First-principles data

RPBE-D3//r2SCAN+rVV10 gives tBuCOOH adsorbed on hydroxylated monoclinic ZrO2(-111), with 4.5 bridging OH per nm² (coverage 0.75 per nm², intact) (remark: not checked against measurements; at best metastable, as a reacted form is lower in r2SCAN+rVV10) a binding energy to the surface (negative if bound) of -1.16 eV.